Computed values

[r2SCAN+rVV10] BiSeS [Cmc21, no. 36], (023) surface plane (remark: may be polar): surface energy = 0.5 J/m2
[r2SCAN meta-GGA] ordered Hf0.5Zr1.5O3 [Cmm2, no. 35], (021) surface plane: surface energy = 1.7 J/m2
[r2SCAN meta-GGA] Ti3Cu2La2O10 [Cmce, no. 64], (010) surface plane: surface energy = 0.7 J/m2
[r2SCAN meta-GGA] beta-CdP2 [P43212], (101) surface: surface energy = 0.7 J/m2
[r2SCAN+rVV10] B2 FeCo [Pm-3m], (110) surface: surface energy = 3.0 J/m2
[r2SCAN meta-GGA] Ga7Ag16TlB8O32 [I-4, no. 82], (110) surface plane: surface energy = 0.7 J/m2
[r2SCAN meta-GGA] Ba2AlNbO6 [Fm-3m], (100) surface: surface energy = 1.3 J/m2
[r2SCAN meta-GGA] dicobalt silicide [Pnma, no. 62], (001) surface plane: surface energy = 2.2 J/m2
[r2SCAN+rVV10] ordered Cs2Mg1.5Cd1.5Te4 [I222, no. 23], (001) surface plane: surface energy = 0.3 J/m2
[r2SCAN meta-GGA] Au2MoTi2 [I4/mmm, no. 139], (001) surface plane: surface energy = 1.4 J/m2
[r2SCAN+rVV10] manganese(II) thiocyanate [C2/m, no. 12], (001) surface plane: surface energy = 0.1 J/m2
[r2SCAN+rVV10] Ta3NbS6 [P6322], (0001) surface: surface energy = 1.3 J/m2
[r2SCAN+rVV10] ordered Sn0.5Ge0.5Se [Pmc21, no. 26], (110) surface plane: surface energy = 0.4 J/m2
[r2SCAN+rVV10] Nb2GaLiSe4Cl3 [R3, no. 146], (0001) surface plane: surface energy = 0.1 J/m2
[r2SCAN meta-GGA] karrooite (magnesium dititanate) [Cmcm, no. 63], (011) surface plane: surface energy = 1.1 J/m2
[r2SCAN meta-GGA] Co3Ti2Si [P63/mmc, no. 194], (11-22) surface plane: surface energy = 2.5 J/m2
[r2SCAN meta-GGA] ordered Cs1.875Na0.125PdI2Cl4 [Imm2, no. 44], (101) surface plane: surface energy = 0.1 J/m2
[r2SCAN meta-GGA] Co6Mn5Si [Immm, no. 71], (001) surface plane: surface energy = 2.3 J/m2
[r2SCAN meta-GGA] AlFe3Si5 [Cmm2, no. 35], (132) surface plane, spin-unpolarized: surface energy = 2.0 J/m2
[r2SCAN+rVV10] CdPbBr4 [P2/c, no. 13], (100) surface plane: surface energy = 0.1 J/m2
[r2SCAN+U] VAl3O6 [P-1, no. 2], (11-1) surface plane: surface energy = 1.7 J/m2
[r2SCAN meta-GGA] TiDy12Si11O41 [Cm, no. 8], (310) surface plane: surface energy = 1.2 J/m2
[r2SCAN+rVV10] AlBe2AgO4 [P-3m1, no. 164], (10-11) surface plane (remark: may be polar): surface energy = 1.8 J/m2
[r2SCAN meta-GGA] Ga2Zn6O9 [P-31m, no. 162], (10-11) surface plane: surface energy = 1.1 J/m2
[r2SCAN meta-GGA] AgSe [Cmcm], (100) surface: surface energy = 0.2 J/m2
[r2SCAN meta-GGA] Al10Pd39IrLa6Ca4 [Pmmm, no. 47], (001) surface plane: surface energy = 1.2 J/m2
[r2SCAN meta-GGA] Sn2CdRb2S4 [Iba2, no. 45], (211) surface plane: surface energy = 0.2 J/m2
[r2SCAN meta-GGA] Zn9C8H12Cl18 [C2], (001) surface: surface energy = 0.0 J/m2
[r2SCAN meta-GGA] HfGe2 [P4/nmm], (101) surface: surface energy = 1.0 J/m2
[r2SCAN+rVV10] BeMgCu4Si2Te8 [P-4, no. 81], (101) surface plane: surface energy = 0.5 J/m2
[r2SCAN meta-GGA] NiBe [Pm-3m], (310) surface: surface energy = 2.8 J/m2
[r2SCAN+rVV10] OsRe16MoAs42 [Cm, no. 8], (001) surface plane: surface energy = 1.3 J/m2